{"formula": "ordered Ge₀.₇₅Si₀.₂₅", "sg": "P3m1, trigonal", "xc": "GGA-PBE", "cell volume per atom [A^3/atom]": 23.1}
{"formula": "Hf2ZrTiO8", "sg": "Cm", "case": "at 4 GPa", "xc": "GGA-PBEsol", "calculated smallest direct gap [eV]": 3.200}
{"formula": "ScRuFe₂O₆", "sg": "R3, rhombohedral", "xc": "GGA-PBE", "cell volume per atom [A^3/atom]": 10.8}
{"formula": "Mo2ZrTiN4", "sg": "Pmm2", "case": "on the lattice of Cr2ZrTiN4", "xc": "r²SCAN", "electronic density of states near the Fermi level (within about 0.2 eV) [states/eV per atom]": 0.528}
{"formula": "ReSnS₂Se₂", "sg": "P3m1, trigonal", "xc": "GGA-PBE", "magnetization M [μB/atom]": 0.15}
{"formula": "ordered WSe₁.₅Te₀.₅", "sg": "P3m1, trigonal", "xc": "HSE06@PBE", "calculated VBM–CBM gap [eV]": 1.26}
{"formula": "HgSnCO", "sg": "R3m, rhombohedral", "xc": "HSE", "calculated smallest direct gap [eV]": 0.314}
{"formula": "rhombohedral germanium telluride", "case": "uniaxial strain ∥ [0001]: +1.2%", "xc": "RPBE", "lowest zone-center optical phonon frequency (negative if imaginary) [cm⁻¹]": 106.9}
{"formula": "GeSi₄C", "sg": "P3m1, trigonal", "xc": "r²SCAN", "electronic density of states near the Fermi level (within about 0.2 eV) [states/eV per atom]": 0.040}
{"formula": "wurtzite lithium fluoride", "sg": "P6₃mc, hexagonal", "case": "+2% isotropic strain within the (0001) plane", "xc": "GGA-PBEsol", "elastic strain energy [meV per atom]": 1.290, "mean in-plane normal stress in the tension-positive convention [GPa]": 0.985}
{"formula": "ordered Zr₀.₅Ti₀.₅Si₂", "sg": "F222, orthorhombic", "case": "+0.8% isotropic strain within the (010) plane", "xc": "r²SCAN", "lattice parameter along the a axis [Å]": 4.990, "unit-cell parameter b [Å]": 8.475, "cell length c [Å]": 8.844, "density [g/cm³]": 4.465, "average nearest-neighbor distance ⟨d_NN⟩ [Å]": 2.616, "shortest Si–X distance (X in the first shell) [Å]": 2.594}
{"formula": "GeSi5N8", "sg": "Pm", "case": "-1.6% biaxial strain in the (001) plane", "xc": "HSE06@PBE", "calculated smallest direct gap [eV]": 5.702}